Calculations on Sr2Cu4Ga3Sn [P-4m2] with r2SCAN yield a states at the Fermi level of 0.42 per eV per atom.

With r2SCAN, we obtain for IrPd3Ge4 [Pm] a states at the Fermi level of 0.24 per eV per atom.

Calculations on Hf2MnRu [Fm-3m] with r2SCAN yield a states at the Fermi level of 0.54 per eV per atom.

With r2SCAN, we obtain for Sr2Pd5Sn3 [Ibam] a states at the Fermi level of 0.39 per eV per atom.

Calculations on La3In7 [Cmmm] with r2SCAN yield a states at the Fermi level of 0.57 per eV per atom.

With r2SCAN, we obtain for L10 CrPt [P4/mmm] a states at the Fermi level of 0.55 per eV per atom.

With r2SCAN, we obtain for La2PtAg [P21/m] a states at the Fermi level of 0.86 per eV per atom.

Calculations on beta-BaZn2As2 with r2SCAN yield a states at the Fermi level of 0.007 per eV per atom.

Calculations on Zr6BAs2 [P-62m] with r2SCAN yield a states at the Fermi level of 0.24 per eV per atom.

Calculations on Ca2Ni2Ag [Immm] with r2SCAN yield a states at the Fermi level of 0.40 per eV per atom.

Calculations on Ta2CTeS [P3m1] with r2SCAN+rVV10 yield a states at the Fermi level of 0.20 per eV per atom.

With r2SCAN, we obtain for Sc3RhIn3Sn2 [P-62m] a states at the Fermi level of 0.33 per eV per atom.

With r2SCAN+rVV10, we obtain for BaBi2Sb [C2/m] a states at the Fermi level of 0.37 per eV per atom.

Calculations on Y8CAs3Se3 [R-3m] with r2SCAN+rVV10 yield a states at the Fermi level of 0.48 per eV per atom.

With r2SCAN, we obtain for DySe [Fm-3m] a states at the Fermi level of 0.47 per eV per atom.

With r2SCAN, we obtain for Au2Zn2Ga [Pmmn] a states at the Fermi level of 0.29 per eV per atom.

With r2SCAN, we obtain for Pt9Sn2Bi [P4/mmm] a states at the Fermi level of 0.30 per eV per atom.

Calculations on Cu3SiSeS3 [Cm] with r2SCAN yield a states at the Fermi level of 0.78 per eV per atom.

Calculations on Ca2Zn4GaGe3 [P-4m2] with r2SCAN yield a states at the Fermi level of 0.18 per eV per atom.

With r2SCAN, we obtain for Hf2Fe3Ge [P63/mmc] a states at the Fermi level of 0.36 per eV per atom.

With r2SCAN, we obtain for Zr3IrAu2Zn3 [P-62m] a states at the Fermi level of 0.51 per eV per atom.

Calculations on La2YHfAs4 [P2/m] with r2SCAN+rVV10 yield a states at the Fermi level of 0.23 per eV per atom.

With r2SCAN, we obtain for Sr2Al3Ge4 [Cmce] a states at the Fermi level of 0.32 per eV per atom.

With r2SCAN, we obtain for Ba2LaRhO6 [C2/m] a states at the Fermi level of 0.39 per eV per atom.

Calculations on Tl2U2ZrSe6 [C2/m] with r2SCAN+rVV10 yield a states at the Fermi level of 0.066 per eV per atom.

Calculations on MgInSn2 [P4/mmm] with r2SCAN yield a states at the Fermi level of 0.39 per eV per atom.

Calculations on PrCoAl4 [Pmma] with r2SCAN yield a states at the Fermi level of 0.24 per eV per atom.

Calculations on Ta3Mo4 [R-3m] with r2SCAN yield a states at the Fermi level of 0.44 per eV per atom.

Calculations on ZrCoNiGa [F-43m] with r2SCAN yield a states at the Fermi level of 0.18 per eV per atom.

With r2SCAN+rVV10, we obtain for Tl3MnHf2Se6 [C2/m] a states at the Fermi level of 0.31 per eV per atom.

With r2SCAN, we obtain for LaPdPb [P-62m] a states at the Fermi level of 0.31 per eV per atom.

Calculations on CuCo2Fe3(PO4)6 [P1] with r2SCAN+U yield a states at the Fermi level of 0.12 per eV per atom.